Simulation summary

HgAs2O6 in P-31m, start: r²SCAN by G0W0@r²SCAN => minimum over k of E_c(k) − E_v(k) in r2SCAN-based G0W0 3.92 eV, offset of the smallest direct gap above the band gap in G0W0 starting from r2SCAN 0.80 eV
Tl3VSe4 in I-43m, start: r²SCAN by G0W0@r²SCAN => minimum over k of E_c(k) − E_v(k) in r2SCAN-based G0W0 2.46 eV, offset of the smallest direct gap above the band gap in G0W0 starting from r2SCAN 0.00 eV
BaInAlTe4 in P4/nbm, start: r²SCAN by G0W0@r²SCAN => minimum over k of E_c(k) − E_v(k) in r2SCAN-based G0W0 2.27 eV, offset of the smallest direct gap above the band gap in G0W0 starting from r2SCAN 0.00 eV
Sr2Ca9O11 in P-1 by G0W0@r²SCAN => minimum over k of E_c(k) − E_v(k) in r2SCAN-based G0W0 6.63 eV, offset of the smallest direct gap above the band gap in G0W0 starting from r2SCAN 0.34 eV
RbScO2 in R-3m by G0W0@r²SCAN => minimum over k of E_c(k) − E_v(k) in r2SCAN-based G0W0 6.20 eV, offset of the smallest direct gap above the band gap in G0W0 starting from r2SCAN 0.41 eV
Sr2TeCl2 in P-3m1, start: r²SCAN by G0W0@r²SCAN => minimum over k of E_c(k) − E_v(k) in r2SCAN-based G0W0 5.11 eV, offset of the smallest direct gap above the band gap in G0W0 starting from r2SCAN 0.09 eV